AlHCl2* → AlCl2* + H* on Cu(111); optB88-vdW//rev-vdW-DF2 (remark: the same calculation in rev-vdW-DF2 missed its lab check); activation energy from the adsorbed reactant: 0.06 eV; apparent activation energy relative to the gas-phase reactant: -1.35 eV
reaction Ti(HN(CH3)2)(N(CH3)2)2Cp(NH)* → Ti(N(CH3)2)2Cp(NH)* + HN(CH3)2* on N/Ti-terminated TiN(100); RPBE//rev-vdW-DF2 (remark: the barrier may be far too high, as the path may not begin at the reactant's lowest pose); activation energy from the adsorbed reactant: 0.55 eV
the reaction SiHF2* → SiHF* + F* on Mo(111); RPBE//rev-vdW-DF2; activation energy from the adsorbed reactant: 0.32 eV
cyclo[CCH(O)CHCH$_2$CHCH]_ads → cyclo[CCH(O)CHCHCHCH]_ads + H_ads at the iridium (211) surface; rev-vdW-DF2 (remark: this method missed its lab check); activation energy from the adsorbed reactant: 0.60 eV
CH$_3$OH(ads) → CH$_3$O(ads) + H(ads) on Si-terminated tetragonal MoSi$_2$(112); RPBE//rev-vdW-DF2; activation energy from the adsorbed reactant: 0.52 eV; apparent activation energy relative to the gas-phase reactant: 0.32 eV
dissociation of adsorbed CH$_3$OH into adsorbed CH$_3$ and OH on the Al-terminated RuAl(100) surface; optB88-vdW//rev-vdW-DF2 (remark: the same calculation in rev-vdW-DF2 missed its lab check; a structure isn't fully relaxed); activation energy from the adsorbed reactant: 0.80 eV; apparent activation energy relative to the gas-phase reactant: 0.00 eV
surface reaction CCC(CH$_3$)CO_ads → CCC(CH$_2$)CO_ads + H_ads on single-crystal Ru(10$\bar{1}$5); r2SCAN+rVV10//rev-vdW-DF2 (remark: the same calculation in rev-vdW-DF2 missed its lab check); activation energy from the adsorbed reactant: 0.88 eV
CCCCC* dissociation into CCCC* and C* on the Al/Ni-terminated NiAl(110) surface; rev-vdW-DF2 (remark: this method missed its lab check); activation energy from the adsorbed reactant: 1.59 eV
dissociation of adsorbed Co(CO)(NO) into adsorbed Co(CO) and NO on the Si-terminated CoSi$_2$(111) surface; rev-vdW-DF2 (remark: this method missed its lab check; the saddle has no imaginary mode on a rigid slab); activation energy from the adsorbed reactant: 0.50 eV
surface reaction CH$_3$N(C)CH$_3$_ads → CH$_3$N(C)CH$_2$_ads + H_ads on single-crystal Rh(111); optB88-vdW//rev-vdW-DF2 (remark: the same calculation in rev-vdW-DF2 missed its lab check); activation energy from the adsorbed reactant: 1.30 eV
elementary step Al(CH$_3$)$_3$Br* + * → Al(CH$_3$)$_3$* + Br* on Al$_3$Ta(110) with Al termination; optB88-vdW//rev-vdW-DF2 (remark: the same calculation in rev-vdW-DF2 missed its lab check; only an estimate, as no saddle converged); activation energy from the adsorbed reactant: 0.29 eV
elementary step SiH$_2$Cl* + * → SiHCl* + H* on NiSi$_2$(111) with Si termination; rev-vdW-DF2 (remark: this method missed its lab check); activation energy from the adsorbed reactant: 0.72 eV